Simulation summary

At the r2SCAN on r2SCAN+rVV10 geometries level, a surface F atom (bonded to Hf; 0.5 Å below the adsorbate-free surface's top heavy atom) beside intact adsorbed MoF6 on monoclinic HfO2 (-111) surface after fluorination (18.3 × 10¹⁴ F atoms/cm²) (coverage 0.76 × 10¹⁴ cm⁻²) (remark: the surface is metastable, as it has a lower form; a bond of the surface opens) shows an atoms-in-molecules (AIM) charge on F in the ground state of -0.68 e and a F Bader charge (core-hole state, incl. hole charge) of 0.04 e.
At the r²SCAN level, a titanium-for-hafnium substitution next to a fluorine-for-oxygen substitution in ordered Hf0.5Zr0.5O2 in Pc, #7 (polar orthorhombic phase, Hf and Zr in alternate (001) planes, charge +1, on the O site with 2 Hf at 2.04 to 2.13 Å and 1 Zr at 2.17 Å, atom: F with 1 Hf at 2.11 Å, 1 Zr at 2.27 Å, 1 Ti at 2.34 Å and 5 O at 2.45 to 2.71 Å, part of the defect) shows a QTAIM atomic charge of F in the ground state of -0.80 e.
At the r2SCAN on r2SCAN+rVV10 geometries level, an F atom (bonded to 3 La of the surface; F-surface La 2.38 to 2.65 Å) of reacted hexafluorobutadiene (split into 3 × F (on La) and C4F3 (on La and O)) on clean hexagonal La2O3(0001) (coverage 0.83 × 10¹⁴ cm⁻²) (remark: other products may be lower; a little less sure, as it converged slowly) shows a F Bader charge (core-hole state, incl. hole charge) of -0.04 e and an adsorbate Bader electron gain in the core-hole state (overstates charge transfer) of 0.15.
At the r2SCAN on r2SCAN+rVV10 geometries level, a surface F atom (bonded to Si, and to Hf of the adsorbate; level with the adsorbate-free surface's top heavy atom) beside intact adsorbed HfBr4 on β-Si3N4 (0001) surface holding 6.0 F atoms and 6.0 NH species per nm² (coverage 0.67 × 10¹⁴ cm⁻²) shows an atoms-in-molecules (AIM) charge on F in the ground state of -0.88 e and a F Bader charge (core-hole state, incl. hole charge) of -0.09 e.
At the r2SCAN on r2SCAN+rVV10 geometries level, an F atom (in F3Si; bonded to Si; one of 3 alike) of reacted SiF4 (split into F3Si (on O) and F (on In)) on bixbyite In2O3 exposing an adsorbate-free (111) plane (coverage 0.56 × 10¹⁴ cm⁻²) (remark: other products may be lower) shows an atoms-in-molecules (AIM) charge on F in the ground state of -0.83 e, a F Bader charge (core-hole state, incl. hole charge) of 0.00 e, an adsorbate Bader electron gain in the core-hole state (overstates charge transfer) of 0.13 and a max–min spread in initial-state F 1s chemical shifts among like atoms of 0.10 eV.
At the r2SCAN on r2SCAN+rVV10 geometries level, an F atom (in BF2; bonded to B, and to Al of the surface) of reacted BF3 (split into BF2 (on Al and N) and F (on Al)) on clean AlN(10-10) (coverage 1.08 × 10¹⁴ cm⁻²) (remark: other products may be lower) shows an atoms-in-molecules (AIM) charge on F in the ground state of -0.89 e, a F Bader charge (core-hole state, incl. hole charge) of -0.08 e and an adsorbate Bader electron gain in the core-hole state (overstates charge transfer) of 0.21.
According to r2SCAN on r2SCAN+rVV10 geometries, an F atom (bonded to 2 Ti of the surface) of reacted HF (split into F (on Ti) and H (on O)) on TiO2(001) (anatase, hydroxylated, terminal OH at 4.7 nm⁻²) (coverage 0.78 × 10¹⁴ cm⁻²) (remark: the real surface's full reconstruction is left out; other products may be lower) has an atoms-in-molecules (AIM) charge on F in the ground state of -0.76 e, a F Bader charge (core-hole state, incl. hole charge) of -0.03 e and an adsorbate Bader electron gain in the core-hole state (overstates charge transfer) of 0.27.
At the r2SCAN on r2SCAN+rVV10 geometries level, an F atom (bonded to 2 W of the surface; one of 2 alike) of reacted SF4 (split into S (on W) and 4 × F (on W)) on bare W(110) (coverage 0.88 per nm²) (remark: other products may be lower) shows an atoms-in-molecules (AIM) charge on F in the ground state of -0.72 e, a F Bader charge (core-hole state, incl. hole charge) of -0.06 e and an adsorbate Bader electron gain in the core-hole state (overstates charge transfer) of 0.39.
At the r2SCAN on r2SCAN+rVV10 geometries level, an F atom (in F3S, which has no bond to the surface; bonded to S; F-S 1.53 Å) of reacted SF6 (split into F3S (with no bond to the surface) and 3 × F (on Ga)) on bare GaAs(110) (coverage 0.74 per nm²) (remark: other products may be lower) shows an atoms-in-molecules (AIM) charge on F in the ground state of -0.66 e.
According to r²SCAN, F trapped at a vacancy of C in WC in P-6m2 (F next to 6 W and 8 C) has a net Bader charge of fluorine of -0.79 e and a Bader atomic volume of fluorine of 8.0 Å3.